Computed values

When trigonal NbPtS3Se (space group P3m1) is calculated with r2SCAN+rVV10, the bulk modulus is 46 GPa. We ran PET-MAD-S 1.6 (machine-learned potential) on Al4PAsBiSb (space group Pm) and found that its bulk modulus is 58 GPa. We ran DFT-PBEsol on hexagonal HfTaAl (space group P63/mmc) and found that its bulk modulus is 153 GPa. We ran MACE-MPA-0 (machine-learned potential) on tetragonal YbFeIn5 (space group P4/mmm) (remark: not the ground state) and found that its bulk modulus is 54 GPa. When tetragonal V4W (space group I4/m) is calculated with DFT-PBEsol, the bulk modulus is 219 GPa. We ran PET-OMAD-S (machine-learned potential) on orthorhombic Cd4Sn3S7 (space group Imm2) and found that its bulk modulus is 68 GPa. When orthorhombic Mg3RuPd2InPb2 (space group Amm2) (keeping the Mg3RuPd2InGe2 lattice) is calculated with DFT-PBEsol, the bulk modulus is 167 GPa. We ran MACE-MPA-0 (machine-learned potential) on CaGa2S4 (space group I422) and found that its bulk modulus is 40 GPa. When cubic NbAu7 (space group Fm-3m) is calculated with DFT-r2SCAN (remark: doubtful: the cells may be in different spin or electronic states, so their differences needn't come from the stated change), the bulk modulus is 160 GPa. When monoclinic Pd4CuIn (space group C2/m) is calculated with PET-OMAD-S (machine-learned potential), the bulk modulus is 167 GPa. We ran DFT-PBEsol on monoclinic dicalcium diphosphate (Ca2P2O7) (space group C2/m) and found that its bulk modulus is 96 GPa. When tetragonal FeAgCu2 (space group I-4m2) is calculated with DFT-PBEsol, the bulk modulus is 153 GPa. We ran SevenNet-0 (machine-learned potential) on orthorhombic Fe3Pd3Co2 (space group Pmmm) (remark: doubtful: it relaxed to a cell whose proportions differ from the given one's by over 8%) and found that its bulk modulus is 121 GPa. We ran PET-OMat-S (machine-learned potential) on orthorhombic ZrIr2Si (space group Cmcm) and found that its bulk modulus is 223 GPa. We ran PET-OMAD-S (machine-learned potential) on trigonal KNiO6I (space group P312) and found that its bulk modulus is 55 GPa. When hexagonal CsYbS2 (space group P63/mmc) is calculated with MACE-MPA-0 (machine-learned potential), the bulk modulus is 25 GPa. When cubic Ce3FeIn (space group Pm-3m) is calculated with DFT-r2SCAN, the bulk modulus is 67 GPa. We ran PET-OMat-S (machine-learned potential) on trigonal TiTaNbN3 (space group P3m1) and found that its bulk modulus is 281 GPa. We ran DFT (LDA) on rhombohedral AlSCl (space group R3m) and found that its bulk modulus is 33 GPa. We ran r2SCAN+rVV10 on Co4InNi (space group P-6m2) and found that its bulk modulus is 169 GPa. When tetragonal BaCuAsF (space group P4/nmm) is calculated with DFT-PBEsol, the bulk modulus is 64 GPa. We ran MACE-MPA-0 (machine-learned potential) on rhombohedral Lu6TaO12 (space group R-3) and found that its bulk modulus is 156 GPa. We ran AM05 on cubic ZrTa3 (space group Fm-3m) and found that its bulk modulus is 175 GPa. When tetragonal Pt8Ag (space group I4/mmm) is calculated with SevenNet-l3i5 (machine-learned potential), the bulk modulus is 199 GPa. When cubic vanadium(IV) telluride (VTe2) (space group Pa-3) is calculated with rVV10, the bulk modulus is 60 GPa. When trigonal Mg3Cu2Cd2P4 (space group P-3m1) is calculated with PET-OMat-S (machine-learned potential), the bulk modulus is 72 GPa. When monoclinic BaSi4O9 (space group C2) is calculated with DFT-PBEsol, the bulk modulus is 150 GPa. When tetragonal TiZnCd2 (space group P4/mmm) (keeping the TiZnIn2 lattice) is calculated with HSE03 (remark: doubtful), the bulk modulus is 74 GPa. We ran DFT-PBEsol on monoclinic Ti6Bi2O (space group C2/m) and found that its bulk modulus is 120 GPa. We ran DFT-PBEsol on rhombohedral Nb2NiAl3 (space group R-3m) and found that its bulk modulus is 168 GPa. When cubic HfMnRhCo (space group F-43m) is calculated with PET-OMat-S (machine-learned potential), the bulk modulus is 149 GPa. We ran rVV10 on trigonal Mo4TiSSe9 (space group P3m1) and found that its bulk modulus is 46 GPa.